Li<sub>2</sub>Mg<sub>3</sub>As<sub>2</sub>S (P4/mmm), Ge<sub>As</sub> center, 1-in-8 replacement by DFT (PBE) => near-Fermi-level density of states (DOS, window half-width ≈ 0.4 eV) 0.213 states/eV per atom
ZrTi<sub>2</sub>C<sub>3</sub> (P-3m1), Va<sub>C</sub><sup>×</sup> center (next to 3 Ti and 3 Zr), 24-atom simulation cell by r2SCAN meta-GGA => near-Fermi-level density of states (DOS, window half-width ≈ 0.4 eV) 0.224 states/eV per atom
TaNbCo<sub>6</sub> (P4/mmm) by r2SCAN meta-GGA => near-Fermi-level density of states (DOS, window half-width ≈ 0.4 eV) 0.830 states/eV per atom
CrIr<sub>3</sub>Si<sub>4</sub> (R3) by r2SCAN meta-GGA => near-Fermi-level density of states (DOS, window half-width ≈ 0.4 eV) 0.469 states/eV per atom, spin polarization near the Fermi level 12.79 %, maximum atom-resolved spin moment 0.593 μ_B
Fe<sub>2</sub>NiPt<sub>5</sub> (I4/mmm) by DFT (PBEsol) => near-Fermi-level density of states (DOS, window half-width ≈ 0.4 eV) 1.019 states/eV per atom, spin polarization near the Fermi level -49.58 %, maximum atom-resolved spin moment 3.202 μ_B, mixing energy relative to FeNi<sub>3</sub> and FePt<sub>3</sub> in the Pm-3m structure -11.58 meV per atom
Sn<sub>2</sub>CGe (P-4m2) by DFT (PBE) => near-Fermi-level density of states (DOS, window half-width ≈ 0.4 eV) 0.152 states/eV per atom
Si<sub>8</sub>C<sub>7</sub>Ge (Pm) by optB88-vdW => near-Fermi-level density of states (DOS, window half-width ≈ 0.4 eV) 0.079 states/eV per atom
pyrite-type NiS<sub>2</sub> (Pa-3), Sn<sub>Ni</sub> center, 1-in-8 replacement by SCAN => near-Fermi-level density of states (DOS, window half-width ≈ 0.4 eV) 0.675 states/eV per atom
Sc<sub>3</sub>TiN<sub>4</sub> (Pm-3m), Va<sub>Ti</sub><sup>×</sup> center, 32-atom simulation cell by r2SCAN meta-GGA (remark: doubtful: the average over energy may be far from the value at the Fermi level itself, and can even change the other way) => near-Fermi-level density of states (DOS, window half-width ≈ 0.4 eV) 0.010 states/eV per atom
Ta<sub>6</sub>InPb (Pm-3) by DFT (PBE) (remark: doubtful) => near-Fermi-level density of states (DOS, window half-width ≈ 0.4 eV) 1.094 states/eV per atom
gamma′-TiCo<sub>3</sub>, Mo<sub>Ti</sub> center, 1-in-8 replacement by DFT (PBEsol) => near-Fermi-level density of states (DOS, window half-width ≈ 0.4 eV) 1.257 states/eV per atom, net magnetic moment of the simulation cell (spin only) 0.006 μ_B, maximum atom-resolved spin moment 0.000 μ_B
hexagonal HfB<sub>2</sub> by r2SCAN meta-GGA => near-Fermi-level density of states (DOS, window half-width ≈ 0.4 eV) 0.085 states/eV per atom
hexagonal ReB<sub>2</sub>, B<sub>Re</sub><sup>×</sup> center, 54-atom simulation cell by DFT (PBEsol) => near-Fermi-level density of states (DOS, window half-width ≈ 0.4 eV) 0.214 states/eV per atom
alpha-Pt<sub>2</sub>Si by DFT (PBEsol) => near-Fermi-level density of states (DOS, window half-width ≈ 0.4 eV) 0.275 states/eV per atom
Cd<sub>2</sub>AuAg (Fm-3m), Zn<sub>Au</sub> center, x_Zn = 25% by RPBE => near-Fermi-level density of states (DOS, window half-width ≈ 0.4 eV) 0.273 states/eV per atom
Hf<sub>4</sub>Ti<sub>3</sub>N<sub>7</sub> (R-3m), O<sub>N</sub> center (site 1 of 4), x_O = 14.3% by r2SCAN meta-GGA => near-Fermi-level density of states (DOS, window half-width ≈ 0.4 eV) 0.384 states/eV per atom